Relaxed structures from a DFT study of Sb on Rh's site at the 1/2⟨110⟩ edge dislocation in Rh (Fm-3m)

They can include metastable forms and reference structures, such as a clean host or a free molecule. Learned potentials proposed many of the starting structures, and made any amorphous part.

The defect in the dipole's cell (Rh743Sb), relaxed in PBEsol with the first 502 atoms held:
744
Lattice="41.6992 0 0 0.0692 26.1953 2.3156 0 0 9.2623" pbc="T T T"
Rh 16.78 1.034 0.742
Rh 36.153 1.019 0.745
Rh 14 1.176 0.719
Rh 11.214 1.309 0.691
Rh 22.491 7.32 0.716
Rh 25.157 7.276 0.715
Rh 27.825 7.275 0.715
Rh 30.493 7.317 0.715
Rh 19.832 7.403 0.717
Rh 33.156 7.396 0.716
Rh 17.188 7.516 0.725
Rh 35.806 7.503 0.72
Rh 38.43 7.634 0.739
Rh 25.084 0.738 0.801
Rh 27.861 0.737 0.801
Rh 22.314 0.795 0.788
Rh 30.628 0.792 0.788
Rh 19.55 0.901 0.766
Rh 33.389 0.894 0.767
Rh 14.578 7.658 0.751
Rh 12.017 7.824 0.811
Rh 41.007 7.792 0.788
Rh 1.848 7.905 0.868
Rh 4.384 7.889 0.949
Rh 9.481 7.899 0.9
Rh 6.939 7.875 0.963
Rh 7.033 3.547 1.344
Rh 12.718 3.399 1.441
Rh 1.308 3.503 1.411
Rh 9.903 3.521 1.391
Rh 4.162 3.551 1.354
Rh 23.942 16.073 1.432
Rh 26.51 16.068 1.42
Rh 29.078 16.066 1.433
Rh 23.738 2.932 1.529
Rh 26.478 2.904 1.532
Rh 29.216 2.93 1.529
Rh 20.998 3.008 1.517
Rh 31.953 3.004 1.519
Rh 18.252 3.119 1.499
Rh 34.696 3.109 1.502
Rh 37.447 3.234 1.481
Rh 15.493 3.253 1.474
Rh 40.213 3.371 1.452
Rh 21.224 9.548 1.485
Rh 23.859 9.484 1.477
Rh 26.498 9.463 1.474
Rh 29.138 9.481 1.477
Rh 31.776 9.541 1.483
Rh 18.597 9.649 1.496
Rh 34.407 9.638 1.492
Rh 15.987 9.783 1.515
Rh 37.022 9.764 1.509
Rh 13.395 9.936 1.548
Rh 21.361 16.123 1.467
Rh 31.661 16.115 1.47
Rh 34.248 16.243 1.51
Rh 18.775 16.253 1.508
Rh 16.181 16.405 1.539
Rh 10.809 10.058 1.59
Rh 13.569 16.535 1.557
Rh 5.607 5.671 1.94
Rh 2.731 5.662 2.002
Rh 8.459 5.662 1.965
Rh 11.401 5.601 2.108
Rh 25.235 18.293 2.093
Rh 27.79 18.286 2.097
Rh 16.992 5.339 2.244
Rh 35.967 5.327 2.25
Rh 14.24 5.472 2.208
Rh 38.702 5.452 2.223
Rh 41.498 5.583 2.156
Rh 22.575 11.704 2.241
Rh 25.194 11.664 2.229
Rh 27.812 11.662 2.229
Rh 30.432 11.698 2.241
Rh 22.695 18.273 2.163
Rh 30.329 18.262 2.172
Rh 20.159 18.365 2.249
Rh 22.426 5.138 2.272
Rh 25.132 5.09 2.277
Rh 27.836 5.09 2.277
Rh 30.541 5.136 2.273
Rh 19.714 5.225 2.262
Rh 33.25 5.219 2.264
Rh 19.958 11.789 2.258
Rh 33.052 11.78 2.257
Rh 17.351 11.916 2.278
Rh 35.662 11.901 2.276
Rh 14.754 12.065 2.305
Rh 12.157 12.201 2.336
Rh 32.866 18.359 2.256
Rh 17.592 18.531 2.305
Rh 14.976 18.669 2.328
Rh 18.145 25.012 2.33
Rh 34.92 25 2.33
Rh 15.367 25.154 2.306
Rh 12.598 25.284 2.283
Rh 23.721 24.787 2.385
Rh 26.539 24.764 2.396
Rh 29.353 24.784 2.384
Rh 20.931 24.876 2.357
Rh 32.139 24.871 2.355
Rh 15.391 1.105 3.046
Rh 37.538 1.086 3.05
Rh 12.607 1.247 3.021
Rh 9.82 1.358 2.991
Rh 23.824 7.293 3.031
Rh 26.491 7.27 3.03
Rh 29.16 7.291 3.031
Rh 21.16 7.357 3.032
Rh 31.826 7.352 3.031
Rh 34.484 7.447 3.033
Rh 18.507 7.456 3.035
Rh 15.878 7.583 3.05
Rh 37.122 7.566 3.042
Rh 21.312 13.932 3.018
Rh 23.912 13.874 2.99
Rh 26.507 13.86 2.98
Rh 29.102 13.869 2.991
Rh 31.704 13.924 3.019
Rh 34.305 14.039 3.05
Rh 26.473 0.73 3.118
Rh 20.932 0.843 3.093
Rh 23.698 0.76 3.112
Rh 29.246 0.758 3.112
Rh 32.009 0.839 3.093
Rh 18.166 0.966 3.069
Rh 34.77 0.955 3.071
Rh 13.291 7.742 3.093
Rh 39.725 7.71 3.074
Rh 0.58 7.864 3.14
Rh 18.713 14.05 3.051
Rh 16.117 14.2 3.079
Rh 13.514 14.338 3.102
Rh 16.527 20.783 3.133
Rh 13.798 20.905 3.111
Rh 3.115 7.908 3.229
Rh 10.748 7.88 3.169
Rh 19.302 20.645 3.183
Rh 33.753 20.635 3.176
Rh 5.66 7.875 3.282
Rh 8.213 7.888 3.255
Rh 22.202 20.537 3.324
Rh 30.872 20.53 3.307
Rh 25.11 20.503 3.421
Rh 27.954 20.499 3.417
Rh 2.727 3.541 3.696
Rh 5.598 3.55 3.658
Rh 8.47 3.543 3.677
Rh 11.318 3.47 3.736
Rh 25.227 16.07 3.738
Rh 27.792 16.065 3.739
Rh 25.108 2.911 3.847
Rh 27.847 2.91 3.847
Rh 22.369 2.965 3.84
Rh 30.584 2.962 3.841
Rh 19.627 3.06 3.824
Rh 33.324 3.054 3.827
Rh 16.875 3.184 3.803
Rh 36.07 3.17 3.808
Rh 14.108 3.325 3.774
Rh 38.828 3.302 3.783
Rh 41.604 3.441 3.75
Rh 22.541 9.511 3.796
Rh 25.179 9.468 3.791
Rh 27.818 9.467 3.79
Rh 30.457 9.506 3.795
Rh 19.909 9.594 3.805
Rh 33.093 9.586 3.803
Rh 17.29 9.713 3.82
Rh 35.717 9.698 3.815
Rh 38.323 9.835 3.837
Rh 14.689 9.859 3.846
Rh 22.653 16.088 3.763
Rh 30.368 16.08 3.765
Rh 20.069 16.18 3.804
Rh 32.954 16.171 3.806
Rh 17.48 16.331 3.841
Rh 12.102 10.006 3.884
Rh 9.517 10.087 3.924
Rh 14.877 16.474 3.865
Rh 20.824 22.717 3.941
Rh 32.239 22.713 3.938
Rh 18.038 22.864 3.904
Rh 15.274 23.003 3.876
Rh 23.664 22.631 3.999
Rh 26.537 22.621 4.026
Rh 29.408 22.625 3.994
Rh 9.921 5.642 4.338
Rh 4.181 5.672 4.271
Rh 7.027 5.668 4.258
Rh 1.252 5.631 4.398
Rh 23.962 18.278 4.437
Rh 26.513 18.297 4.4
Rh 29.061 18.266 4.444
Rh 15.623 5.404 4.545
Rh 12.839 5.542 4.488
Rh 40.089 5.519 4.515
Rh 26.503 11.659 4.543
Rh 21.428 18.301 4.524
Rh 31.596 18.293 4.532
Rh 23.779 5.109 4.591
Rh 26.484 5.084 4.593
Rh 29.188 5.107 4.591
Rh 21.071 5.178 4.583
Rh 31.895 5.173 4.585
Rh 18.355 5.279 4.57
Rh 34.607 5.27 4.573
Rh 37.33 5.388 4.554
Rh 21.266 11.741 4.565
Rh 23.885 11.679 4.55
Rh 29.122 11.675 4.55
Rh 31.743 11.733 4.564
Rh 18.653 11.848 4.583
Rh 34.359 11.836 4.581
Rh 16.052 11.989 4.606
Rh 13.456 12.138 4.636
Rh 18.882 18.449 4.597
Rh 16.289 18.604 4.635
Rh 16.755 25.083 4.633
Rh 13.981 25.221 4.61
Rh 22.324 24.823 4.688
Rh 25.126 24.769 4.709
Rh 27.951 24.767 4.708
Rh 30.748 24.82 4.686
Rh 19.538 24.941 4.658
Rh 33.53 24.933 4.658
Rh 11.214 1.309 5.322
Rh 22.491 7.32 5.347
Rh 25.157 7.276 5.346
Rh 27.825 7.275 5.346
Rh 30.493 7.317 5.347
Rh 19.832 7.403 5.348
Rh 33.156 7.396 5.347
Rh 22.613 13.896 5.318
Rh 25.21 13.864 5.298
Rh 27.803 13.86 5.298
Rh 30.403 13.889 5.319
Rh 20.012 13.984 5.35
Rh 25.084 0.738 5.432
Rh 27.861 0.737 5.432
Rh 22.314 0.795 5.419
Rh 30.628 0.792 5.419
Rh 19.55 0.901 5.397
Rh 33.389 0.894 5.398
Rh 16.78 1.034 5.373
Rh 36.153 1.019 5.376
Rh 14 1.176 5.35
Rh 17.188 7.516 5.356
Rh 35.806 7.503 5.351
Rh 38.43 7.634 5.37
Rh 14.578 7.658 5.382
Rh 12.017 7.824 5.443
Rh 41.007 7.792 5.419
Rh 33.005 13.975 5.351
Rh 17.415 14.124 5.381
Rh 14.817 14.272 5.407
Rh 15.16 20.847 5.436
Rh 1.848 7.905 5.5
Rh 9.481 7.899 5.531
Rh 32.336 20.574 5.542
Rh 17.906 20.715 5.468
Rh 4.384 7.889 5.58
Rh 6.939 7.875 5.594
Rh 20.728 20.582 5.555
Rh 23.672 20.511 5.707
Rh 26.531 20.5 5.743
Rh 29.397 20.505 5.696
Rh 1.308 3.503 6.042
Rh 7.033 3.547 5.975
Rh 9.903 3.521 6.022
Rh 4.162 3.551 5.985
Rh 20.998 3.008 6.148
Rh 18.252 3.119 6.13
Rh 34.696 3.109 6.133
Rh 37.447 3.234 6.112
Rh 15.493 3.252 6.105
Rh 12.718 3.399 6.072
Rh 40.213 3.371 6.083
Rh 21.224 9.548 6.116
Rh 23.859 9.484 6.108
Rh 26.498 9.463 6.105
Rh 29.138 9.481 6.108
Rh 31.776 9.541 6.114
Rh 18.597 9.649 6.127
Rh 34.407 9.638 6.123
Rh 15.987 9.783 6.147
Rh 37.022 9.764 6.14
Rh 21.361 16.123 6.098
Rh 23.942 16.073 6.063
Rh 26.51 16.068 6.051
Rh 29.078 16.066 6.064
Rh 31.661 16.115 6.101
Rh 34.248 16.243 6.141
Rh 18.775 16.253 6.139
Rh 23.738 2.932 6.16
Rh 26.478 2.904 6.163
Rh 29.216 2.93 6.161
Rh 31.953 3.004 6.15
Rh 13.395 9.936 6.179
Rh 10.809 10.058 6.221
Rh 16.181 16.405 6.17
Rh 13.569 16.535 6.188
Rh 19.427 22.79 6.237
Rh 33.633 22.782 6.235
Rh 16.654 22.935 6.205
Rh 13.897 23.066 6.181
Rh 25.101 22.624 6.336
Rh 27.972 22.62 6.333
Rh 22.235 22.659 6.284
Rh 30.832 22.655 6.279
Rh 2.731 5.662 6.633
Rh 5.607 5.671 6.571
Rh 8.459 5.662 6.597
Rh 11.401 5.601 6.739
Rh 25.235 18.293 6.724
Rh 27.79 18.286 6.728
Rh 14.24 5.472 6.839
Rh 41.498 5.583 6.787
Rh 22.695 18.273 6.794
Rh 30.329 18.262 6.803
Rh 22.426 5.138 6.903
Rh 25.132 5.09 6.908
Rh 27.836 5.09 6.908
Rh 30.541 5.136 6.904
Rh 19.714 5.225 6.893
Rh 33.25 5.219 6.895
Rh 16.992 5.339 6.875
Rh 35.967 5.327 6.881
Rh 38.702 5.452 6.854
Rh 22.575 11.704 6.872
Rh 25.194 11.664 6.86
Rh 27.812 11.662 6.861
Rh 30.432 11.698 6.872
Rh 19.958 11.789 6.889
Rh 33.052 11.78 6.888
Rh 17.351 11.916 6.909
Rh 35.662 11.901 6.907
Rh 14.754 12.065 6.936
Rh 20.159 18.365 6.88
Rh 32.866 18.359 6.887
Rh 17.592 18.531 6.936
Rh 15.367 25.154 6.937
Rh 12.598 25.284 6.914
Rh 12.157 12.201 6.967
Rh 14.976 18.669 6.959
Rh 23.721 24.787 7.016
Rh 26.539 24.764 7.027
Rh 29.353 24.784 7.015
Rh 20.931 24.876 6.988
Rh 32.139 24.871 6.986
Rh 18.145 25.012 6.961
Rh 34.92 25 6.961
Rh 9.82 1.358 7.622
Rh 21.312 13.932 7.649
Rh 23.912 13.874 7.621
Rh 26.507 13.86 7.611
Rh 29.102 13.869 7.622
Rh 31.704 13.924 7.65
Rh 26.473 0.73 7.749
Rh 20.932 0.843 7.724
Rh 23.698 0.76 7.743
Rh 29.246 0.758 7.742
Rh 32.009 0.839 7.724
Rh 18.166 0.966 7.7
Rh 34.77 0.955 7.702
Rh 15.391 1.105 7.677
Rh 37.538 1.086 7.681
Rh 12.607 1.247 7.652
Rh 23.824 7.293 7.662
Rh 26.491 7.27 7.661
Rh 29.16 7.291 7.662
Rh 21.16 7.357 7.663
Rh 31.826 7.352 7.662
Rh 34.484 7.447 7.663
Rh 18.507 7.456 7.666
Rh 15.878 7.583 7.681
Rh 37.122 7.566 7.673
Rh 13.291 7.742 7.723
Rh 39.725 7.71 7.705
Rh 34.305 14.039 7.682
Rh 18.713 14.05 7.682
Rh 16.117 14.2 7.711
Rh 13.514 14.338 7.733
Rh 13.798 20.905 7.742
Rh 0.58 7.864 7.771
Rh 10.748 7.88 7.8
Rh 19.302 20.645 7.814
Rh 33.753 20.635 7.808
Rh 16.527 20.783 7.764
Rh 3.115 7.909 7.86
Rh 5.66 7.875 7.913
Rh 8.213 7.888 7.885
Rh 30.872 20.53 7.938
Rh 22.202 20.537 7.955
Rh 27.955 20.499 8.048
Rh 25.11 20.503 8.052
Rh 2.727 3.541 8.327
Rh 5.598 3.55 8.288
Rh 8.47 3.543 8.308
Rh 16.874 3.183 8.434
Rh 36.07 3.17 8.439
Rh 14.108 3.325 8.405
Rh 38.828 3.302 8.414
Rh 41.604 3.441 8.381
Rh 11.318 3.469 8.366
Rh 22.541 9.511 8.427
Rh 25.179 9.468 8.421
Rh 27.818 9.467 8.421
Rh 30.457 9.506 8.426
Rh 19.909 9.594 8.436
Rh 33.093 9.586 8.434
Rh 35.717 9.698 8.446
Rh 22.653 16.088 8.394
Rh 25.227 16.07 8.369
Rh 27.792 16.065 8.37
Rh 30.368 16.08 8.396
Rh 20.069 16.18 8.434
Rh 32.954 16.171 8.437
Rh 25.108 2.911 8.478
Rh 27.847 2.91 8.478
Rh 22.369 2.965 8.471
Rh 30.584 2.962 8.472
Rh 19.627 3.06 8.455
Rh 33.324 3.054 8.457
Rh 17.29 9.713 8.451
Rh 38.323 9.835 8.468
Rh 14.689 9.859 8.477
Rh 12.102 10.006 8.515
Rh 17.48 16.331 8.471
Rh 14.877 16.474 8.496
Rh 18.038 22.864 8.535
Rh 15.274 23.003 8.507
Rh 9.517 10.087 8.555
Rh 23.664 22.631 8.631
Rh 29.408 22.625 8.625
Rh 20.824 22.717 8.572
Rh 32.239 22.713 8.569
Rh 26.537 22.621 8.657
Rh 4.181 5.672 8.902
Rh 7.027 5.668 8.889
Rh 1.251 5.631 9.029
Rh 9.921 5.642 8.969
Rh 26.513 18.297 9.031
Rh 12.839 5.542 9.119
Rh 40.089 5.519 9.145
Rh 23.962 18.278 9.068
Rh 29.061 18.266 9.075
Rh 23.779 5.109 9.221
Rh 26.484 5.084 9.224
Rh 29.188 5.107 9.222
Rh 21.071 5.178 9.214
Rh 31.895 5.173 9.216
Rh 18.355 5.279 9.201
Rh 34.607 5.27 9.204
Rh 15.623 5.404 9.176
Rh 37.33 5.388 9.185
Rh 21.266 11.741 9.196
Rh 23.885 11.679 9.181
Rh 26.503 11.659 9.174
Rh 29.122 11.675 9.181
Rh 31.743 11.733 9.195
Rh 18.653 11.848 9.214
Rh 34.359 11.836 9.212
Rh 16.052 11.989 9.237
Rh 21.428 18.301 9.155
Rh 31.596 18.293 9.163
Rh 18.882 18.449 9.228
Rh 13.981 25.221 9.241
Rh 13.456 12.138 9.266
Rh 16.289 18.604 9.266
Rh 22.324 24.823 9.319
Rh 25.126 24.769 9.34
Rh 27.95 24.767 9.339
Rh 30.748 24.82 9.317
Rh 19.538 24.941 9.289
Rh 33.53 24.933 9.288
Rh 16.755 25.083 9.264
Rh 22.613 13.896 9.949
Rh 25.21 13.864 9.928
Rh 27.803 13.861 9.929
Rh 30.403 13.889 9.95
Rh 20.012 13.984 9.981
Rh 33.005 13.975 9.982
Rh 17.415 14.124 10.012
Rh 14.817 14.272 10.038
Rh 17.906 20.715 10.099
Rh 15.16 20.847 10.066
Rh 20.728 20.582 10.186
Rh 32.336 20.574 10.173
Rh 23.673 20.511 10.338
Rh 29.397 20.505 10.327
Rh 26.531 20.5 10.374
Rh 16.654 22.935 10.836
Rh 13.897 23.066 10.812
Rh 22.235 22.659 10.915
Rh 30.833 22.655 10.91
Rh 19.427 22.79 10.867
Rh 33.633 22.782 10.866
Rh 25.101 22.624 10.966
Rh 27.972 22.619 10.964
Rh 38.924 1.154 0.723
Rh 0.005 1.287 0.699
Rh 2.791 1.382 0.669
Rh 5.602 1.409 0.655
Rh 8.423 1.39 0.663
Rh 39.62 9.91 1.538
Rh 36.841 16.388 1.539
Rh 0.508 10.041 1.577
Rh 3.093 10.101 1.614
Rh 5.664 10.099 1.632
Rh 8.229 10.099 1.623
Rh 39.452 16.516 1.558
Rh 0.379 16.612 1.567
Rh 10.944 16.632 1.567
Rh 3.026 16.681 1.576
Rh 5.674 16.701 1.578
Rh 8.309 16.69 1.575
Rh 4.288 25.437 2.249
Rh 7.064 25.438 2.249
Rh 38.262 12.041 2.299
Rh 40.861 12.18 2.329
Rh 35.434 18.519 2.308
Rh 38.049 18.652 2.327
Rh 1.645 18.845 2.304
Rh 12.334 18.779 2.334
Rh 40.694 18.76 2.33
Rh 4.356 18.895 2.303
Rh 7.013 18.896 2.332
Rh 9.678 18.858 2.333
Rh 37.692 25.136 2.309
Rh 40.457 25.264 2.286
Rh 1.517 25.375 2.264
Rh 9.836 25.386 2.261
Rh 1.765 12.266 2.361
Rh 4.366 12.3 2.384
Rh 6.96 12.307 2.388
Rh 9.557 12.279 2.368
Rh 40.312 1.223 3.028
Rh 1.397 1.342 3
Rh 4.191 1.404 2.976
Rh 7.017 1.406 2.972
Rh 36.901 14.181 3.077
Rh 39.502 14.315 3.098
Rh 0.413 14.407 3.113
Rh 10.902 14.439 3.119
Rh 3.044 14.479 3.133
Rh 5.672 14.492 3.136
Rh 8.286 14.493 3.134
Rh 36.517 20.768 3.131
Rh 39.241 20.886 3.112
Rh 0.256 20.99 3.097
Rh 11.088 21.004 3.098
Rh 2.968 21.099 3.063
Rh 5.676 21.091 3.087
Rh 8.381 21.067 3.093
Rh 35.542 16.317 3.842
Rh 1.564 23.212 3.841
Rh 9.785 23.216 3.841
Rh 4.307 23.27 3.833
Rh 7.046 23.266 3.835
Rh 40.914 9.98 3.872
Rh 1.802 10.081 3.913
Rh 4.38 10.103 3.943
Rh 6.946 10.098 3.946
Rh 38.142 16.453 3.865
Rh 1.686 16.619 3.878
Rh 12.259 16.589 3.878
Rh 40.761 16.567 3.876
Rh 4.363 16.667 3.885
Rh 6.994 16.7 3.89
Rh 9.629 16.664 3.886
Rh 35.017 22.853 3.903
Rh 37.775 22.986 3.877
Rh 12.525 23.125 3.856
Rh 40.524 23.106 3.857
Rh 36.963 11.97 4.603
Rh 39.56 12.113 4.63
Rh 34.144 18.441 4.602
Rh 36.74 18.588 4.638
Rh 13.656 18.728 4.647
Rh 39.357 18.71 4.649
Rh 36.307 25.069 4.634
Rh 39.074 25.202 4.612
Rh 0.136 25.326 4.59
Rh 11.217 25.341 4.586
Rh 2.901 25.411 4.57
Rh 5.676 25.447 4.562
Rh 8.452 25.419 4.568
Rh 0.462 12.228 4.662
Rh 10.857 12.248 4.668
Rh 3.066 12.293 4.691
Rh 5.664 12.304 4.705
Rh 8.258 12.298 4.696
Rh 0.291 18.806 4.65
Rh 11.002 18.823 4.65
Sb 3.001 18.885 4.653
Rh 5.714 18.902 4.652
Rh 8.358 18.883 4.652
Rh 0.004 1.287 5.33
Rh 2.791 1.381 5.302
Rh 5.604 1.409 5.286
Rh 8.422 1.39 5.295
Rh 38.925 1.153 5.355
Rh 35.603 14.109 5.38
Rh 38.203 14.252 5.405
Rh 12.209 14.394 5.426
Rh 40.812 14.376 5.423
Rh 1.732 14.453 5.442
Rh 9.592 14.473 5.443
Rh 37.878 20.831 5.436
Rh 40.592 20.944 5.421
Rh 9.737 21.043 5.41
Rh 12.443 20.958 5.419
Rh 1.589 21.064 5.42
Rh 4.346 21.119 5.415
Rh 7.036 21.089 5.407
Rh 4.356 14.494 5.454
Rh 6.973 14.507 5.454
Rh 35.142 20.702 5.464
Rh 39.619 9.909 6.169
Rh 0.508 10.041 6.209
Rh 3.093 10.1 6.247
Rh 36.842 16.388 6.171
Rh 39.454 16.518 6.187
Rh 0.385 16.616 6.199
Rh 3.026 16.646 6.231
Rh 10.943 16.632 6.199
Rh 5.668 16.705 6.21
Rh 8.308 16.692 6.204
Rh 36.398 22.921 6.205
Rh 39.146 23.05 6.183
Rh 0.181 23.174 6.17
Rh 2.935 23.246 6.151
Rh 8.421 23.249 6.153
Rh 11.155 23.175 6.163
Rh 5.69 23.287 6.154
Rh 5.664 10.101 6.263
Rh 8.23 10.098 6.254
Rh 38.262 12.042 6.931
Rh 35.434 18.519 6.94
Rh 37.69 25.137 6.94
Rh 40.456 25.264 6.917
Rh 1.519 25.375 6.896
Rh 4.286 25.437 6.881
Rh 7.064 25.438 6.88
Rh 9.837 25.388 6.892
Rh 40.861 12.18 6.96
Rh 1.764 12.267 6.993
Rh 4.367 12.302 7.017
Rh 6.96 12.307 7.018
Rh 9.556 12.28 7
Rh 38.048 18.652 6.963
Rh 1.646 18.844 6.999
Rh 12.334 18.779 6.965
Rh 40.694 18.765 6.971
Rh 4.356 18.893 7
Rh 7.013 18.9 6.972
Rh 9.678 18.858 6.969
Rh 1.397 1.342 7.63
Rh 4.192 1.404 7.605
Rh 7.016 1.405 7.604
Rh 40.313 1.222 7.659
Rh 36.902 14.182 7.708
Rh 39.505 14.317 7.73
Rh 0.422 14.425 7.749
Rh 39.24 20.888 7.742
Rh 0.249 20.993 7.73
Rh 11.088 21.005 7.729
Rh 2.968 21.062 7.721
Rh 5.683 21.094 7.72
Rh 8.382 21.07 7.722
Rh 10.901 14.439 7.75
Rh 3.044 14.472 7.776
Rh 5.663 14.51 7.772
Rh 8.283 14.495 7.765
Rh 36.516 20.768 7.763
Rh 40.914 9.981 8.503
Rh 1.802 10.082 8.545
Rh 35.543 16.317 8.473
Rh 38.145 16.455 8.496
Rh 12.258 16.588 8.509
Rh 40.766 16.57 8.509
Rh 1.704 16.653 8.527
Rh 4.348 16.698 8.532
Rh 6.989 16.703 8.522
Rh 9.626 16.666 8.518
Rh 35.017 22.852 8.534
Rh 37.775 22.987 8.509
Rh 12.525 23.125 8.487
Rh 40.519 23.107 8.492
Rh 1.563 23.204 8.467
Rh 9.786 23.217 8.473
Rh 4.308 23.262 8.459
Rh 7.05 23.267 8.469
Rh 4.38 10.103 8.575
Rh 6.946 10.099 8.577
Rh 36.963 11.97 9.233
Rh 34.143 18.441 9.233
Rh 39.074 25.202 9.245
Rh 0.137 25.323 9.222
Rh 11.218 25.341 9.218
Rh 2.902 25.407 9.203
Rh 5.676 25.444 9.195
Rh 8.453 25.42 9.201
Rh 39.561 12.113 9.26
Rh 0.462 12.232 9.291
Rh 10.857 12.248 9.299
Rh 3.066 12.296 9.321
Rh 5.664 12.308 9.335
Rh 8.258 12.298 9.326
Rh 36.737 18.589 9.269
Rh 13.658 18.728 9.279
Rh 39.366 18.71 9.28
Rh 0.311 18.808 9.282
Rh 11.006 18.823 9.282
Rh 3 18.875 9.283
Rh 5.693 18.902 9.283
Rh 8.348 18.883 9.282
Rh 36.306 25.069 9.266
Rh 35.603 14.109 10.011
Rh 38.202 14.251 10.035
Rh 1.611 21.03 10.032
Rh 9.734 21.042 10.041
Rh 12.442 20.958 10.05
Rh 4.323 21.082 10.027
Rh 7.03 21.086 10.038
Rh 12.209 14.394 10.057
Rh 40.809 14.375 10.052
Rh 1.731 14.46 10.077
Rh 4.357 14.502 10.089
Rh 6.976 14.506 10.083
Rh 9.593 14.472 10.074
Rh 35.144 20.702 10.095
Rh 37.881 20.83 10.066
Rh 40.597 20.942 10.052
Rh 36.399 22.921 10.836
Rh 39.15 23.048 10.814
Rh 0.197 23.158 10.794
Rh 8.416 23.247 10.784
Rh 11.154 23.175 10.794
Rh 2.935 23.254 10.769
Rh 5.674 23.27 10.779
